Calculations on a Cl atom (in AlClH2N; bonded to Al) of the adsorbed product of the step O-AlCl2* + NH3 → O-AlCl(NH2)* + HCl (earlier: AlCl3 monomer binds at O-H and loses Cl as HCl) on α-cristobalite SiO2(101) with 4.9 single silanols per nm² (coverage 0.61 per nm²) with r²SCAN ΔSCF on r²SCAN+rVV10 geometries (remark: not checked against measurements; the product may have lower forms) yield a core-level Cl 2p3/2 binding-energy shift (relative to Cl bonded to Al in gaseous AlCl3) of -1.37 eV, an initial-state part of the Cl 2p3/2 shift (relative to Cl bonded to Al in gaseous AlCl3) of -0.72 eV and a final-state (screening) part of the Cl 2p3/2 shift (relative to Cl bonded to Al in gaseous AlCl3) of -0.65 eV.

Calculations on a Cl atom (bonded to Si, and to Ru of the surface) of intact adsorbed Si(nPr)Cl3 on (2×2)-O/Ru(0001) (0.25 ML, hcp hollow) (coverage 0.99 per nm²) with RPBE ΔSCF on r²SCAN+rVV10 geometries (remark: not checked against measurements; at best metastable, as a reacted form is lower) yield a core-level Cl 2p3/2 binding-energy shift (relative to Cl bonded to Si in gaseous Si(nPr)Cl3, after adding the adsorbate-free surface's work function) of -1.07 eV.

With PBEsol ΔSCF on r²SCAN+rVV10 geometries, we obtain for a Cl atom (in Cl4Ta; bonded to Ta) of the adsorbed product of the step TaCl5 → TaCl4* + Cl* on bare Ir(111) (coverage 0.98 per nm²) (remark: not checked against measurements; the product may have lower forms) a core-level Cl 2p3/2 binding-energy shift (relative to Cl bonded to Ta in gaseous TaCl5, the mean over its unlike such atoms, after adding the adsorbate-free surface's work function) of -1.82 eV.

Calculations on a Cl atom (bonded to 3 Mo of the surface) of adsorbed atomic Cl on bare Mo(110) (coverage 0.89 per nm²) with r²SCAN ΔSCF on r²SCAN+rVV10 geometries (remark: not checked against measurements) yield a core-level Cl 2p3/2 binding-energy shift (relative to Cl bonded to H in gaseous HCl, after adding the adsorbate-free surface's work function) of -3.40 eV, an initial-state part of the Cl 2p3/2 shift (relative to Cl bonded to H in gaseous HCl, after adding the adsorbate-free surface's work function) of 0.96 eV and a final-state (screening) part of the Cl 2p3/2 shift (relative to Cl bonded to H in gaseous HCl, after adding the adsorbate-free surface's work function) of -4.36 eV.

Calculations on a Cl atom (bonded to Si; one of 2 alike) of intact adsorbed SiCl2 on amorphous Al2O3 with 7.2 OH per nm² (coverage 0.90 per nm²) with PBEsol ΔSCF on r²SCAN+rVV10 geometries (remark: not checked against measurements; one small patch, and a learned potential made the glass; the surface is metastable, as it has a lower form; at best metastable, as a reacted form is lower; a bond of the surface opens) yield a core-level Cl 2p3/2 binding-energy shift (relative to Cl bonded to Si in gaseous SiCl2) of -2.28 eV.